DFT results

| formula | symmetry | case | theory | remark | result |
|---|---|---|---|---|---|
| Ga7N2P2Sb3 | R3m | - | DFT-r2SCAN | - | D(E) averaged from about 0.4 eV below to about 0.4 eV above E_F 0.101 states/eV per atom |
| LaPdSb2 | P4/nmm | - | DFT-PBEsol | - | D(E) averaged from about 0.4 eV below to about 0.4 eV above E_F 0.604 states/eV per atom |
| 4Hb-tantalum disulphide | - | uniaxially strained by +3% along [1-100], zero transverse strain | r²SCAN+rVV10 | - | D(E) averaged from about 0.4 eV below to about 0.4 eV above E_F 0.525 states/eV per atom |
| W3NbSi8 | Cmmm | - | DFT-r2SCAN | - | D(E) averaged from about 0.4 eV below to about 0.4 eV above E_F 0.199 states/eV per atom |
| BaVSe2H | P4/mmm | - | AM05 | not the ground state | D(E) averaged from about 0.4 eV below to about 0.4 eV above E_F 0.736 states/eV per atom; maximum spin magnetic moment on a single atom 1.769 μ_B |
| MgZr2Pt9 | P4/mmm | -1% biaxial strain in the (110) plane | HSEsol | - | D(E) averaged from about 0.4 eV below to about 0.4 eV above E_F 0.401 states/eV per atom; energy difference ΔE with respect to the unstrained lattice 4.381 meV/atom; average in-plane normal stress (+ tensile, − compressive) -4.462 GPa |
| Ti6Nb3FeRu2 | Cmmm | uniaxial strain ∥ [100]: -4.5% | r²SCAN+SOC | - | D(E) averaged from about 0.4 eV below to about 0.4 eV above E_F 0.774 states/eV per atom |
| Pb2TeSe | Ima2 | on the lattice of In2TeSe | DFT-r2SCAN | - | D(E) averaged from about 0.4 eV below to about 0.4 eV above E_F 0.286 states/eV per atom |
| TaMoCN | P3m1 | ε_biax = +1% in the (0001) plane | DFT-PBEsol | - | D(E) averaged from about 0.4 eV below to about 0.4 eV above E_F 0.419 states/eV per atom; energy difference ΔE with respect to the unstrained lattice 4.595 meV/atom; average in-plane normal stress (+ tensile, − compressive) 6.993 GPa |
| Ni4AgPdSn8 | C2/m | under biaxial strain of -3% in the (001) plane, other dimensions fixed | DFT-PBEsol | - | D(E) averaged from about 0.4 eV below to about 0.4 eV above E_F 0.323 states/eV per atom; energy difference ΔE with respect to the unstrained lattice 28.56 meV/atom; average in-plane normal stress (+ tensile, − compressive) -8.580 GPa |
| Zr4TiTaN6 | Amm2 | ε_biax = +2% in the (100) plane | WC | - | D(E) averaged from about 0.4 eV below to about 0.4 eV above E_F 0.332 states/eV per atom |
| Co4FePtNi12 | P-1 | uniaxial strain ∥ [100]: -2% | DFT-PBEsol | - | D(E) averaged from about 0.4 eV below to about 0.4 eV above E_F 1.216 states/eV per atom; near-E_F spin polarization -63.29 %; maximum spin magnetic moment on a single atom 2.713 μ_B; energy difference ΔE with respect to the unstrained lattice 4.250 meV/atom; uniaxial stress σ (positive in tension) -6.225 GPa |